Computed values

first transition state in the aqueous cleavage of the Y-O bond of Y(OH)2(H2O)-OSi(OH)3 (a cluster model of a silicate of Y) by HF, 3 further explicit waters, etchant at 1 mol/L, a path on which the metal first binds the new group; at this point: Y-F forms by B3LYP-D4/C-PCM → Y(central)–O(leaving) bond length 2.140 Å, imaginary frequency (absolute value) 96 1/cm, r(Y–F, forming) 3.036 Å, angle of the bond being formed to the leaving-group bond 85 °
fourth transition state in the aqueous cleavage of the Y-O bond of Y(OH)2(H2O)-OY(OH)2(H2O) (a cluster model of Y2O3) by H3PO4, 3 further explicit waters, etchant at 1 mol/L, a path on which the metal first binds the new group; at this point: H transfer by B3LYP-D4/C-PCM → Y(central)–O(leaving) bond length 2.303 Å, imaginary frequency (absolute value) 419 1/cm
gaseous YO⁺, singlet, cation of: yttrium monoxide by ωB97X-D3(BJ) → Y–O separation 1.737 Å
third transition state (TS3) in the mechanism by which H3PO4 breaks the Y–O bond of Y(OH)2(H2O)-OY(OH)2(H2O) (a cluster representing Y2O3) in water, 3 further explicit waters, etchant at 1 mol/L, a path on which the metal first binds the new group; at this point: Y-O forms by B3LYP-D4/C-PCM → Y(central)–O(leaving) bond length 2.283 Å, imaginary frequency (absolute value) 58 1/cm, r(Y–O, forming) 2.996 Å, angle of the bond being formed to the leaving-group bond 79 °
third intermediate in the aqueous cleavage of the Y-O bond of Y(OH)2(H2O)-OY(OH)2(H2O) (a cluster model of Y2O3) by H3PO4, 3 further explicit waters, etchant at 1 mol/L, a path on which the metal first binds the new group; at this point: with the bond whole and a new group other than water on the metal by B3LYP-D4/C-PCM → Y(central)–O(leaving) bond length 2.283 Å
first transition state in the aqueous cleavage of the Y-O bond of Y(OH)2(H2O)-OSi(OH)3 (a cluster model of a silicate of Y) by HF2⁻, 3 further explicit waters, etchant at 1 mol/L, a path on which the metal first binds the new group; at this point: Y-F forms by B3LYP-D4/C-PCM → Y(central)–O(leaving) bond length 2.179 Å, imaginary frequency (absolute value) 70 1/cm, r(Y–F, forming) 2.947 Å, angle of the bond being formed to the leaving-group bond 77 °
the second intermediate in the aqueous cleavage of the Y-O bond of YCl2(H2O)-OY(OH)2(H2O) (a cluster model of Y2O3) by H2O2 (keeping its O-O bond), 3 further explicit waters, etchant at 1 mol/L, a path on which the metal first binds the new group; at this point: with the bond whole and a new group other than water on the metal by B3LYP-D4/C-PCM → Y(central)–O(leaving) bond length 2.340 Å
1st intermediate of aq. Y-O cleavage by HCl (YCl2(H2O)-OY(OH)2(H2O), cluster model for Y2O3), 3 further explicit waters, etchant at 1 mol/L, its parts already together, a path on which the metal first binds the new group; at this point: with the bond whole and a new group other than water on the metal by B3LYP-D4/C-PCM → Y(central)–O(leaving) bond length 2.280 Å
the second transition state in the aqueous cleavage of the Y-O bond of Y(OH)2(H2O)-OY(OH)2(H2O) (a cluster model of Y2O3) by HF, 3 further explicit waters, etchant at 1 mol/L, a path on which the metal first binds the new group; at this point: Y-O breaks by B3LYP-D4/C-PCM → Y(central)–O(leaving) bond length 3.126 Å, imaginary frequency (absolute value) 96 1/cm
second transition state in the aqueous cleavage of the Y-O bond of Y(OH)2(H2O)-OSi(OH)3 (a cluster model of a silicate of Y) by F⁻, 3 further explicit waters, etchant at 1 mol/L, a path on which the metal first binds the new group; at this point: 2 H transfers by B3LYP-D4/C-PCM → Y(central)–O(leaving) bond length 2.482 Å, imaginary frequency (absolute value) 775 1/cm
second activated complex formed when an aqueous HF2⁻ ion cleaves the yttrium–oxygen bond of the Y2O3 model compound YF2(H2O)-OY(OH)2(H2O), 3 further explicit waters, etchant at 1 mol/L, a path on which the metal first binds the new group; at this point: Y-F forms by B3LYP-D4/C-PCM → Y(central)–O(leaving) bond length 2.268 Å, imaginary frequency (absolute value) 107 1/cm, r(Y–F, forming) 3.231 Å, angle of the bond being formed to the leaving-group bond 72 °
transition state of the first step in aqueous-phase Y-O cleavage of the Y2O3 model compound YF2(H2O)-OY(OH)2(H2O) by F⁻, 3 further explicit waters, etchant at 1 mol/L, a path on which the metal first binds the new group; at this point: Y-F forms by B3LYP-D4/C-PCM → Y(central)–O(leaving) bond length 2.290 Å, imaginary frequency (absolute value) 99 1/cm, r(Y–F, forming) 2.927 Å, angle of the bond being formed to the leaving-group bond 75 °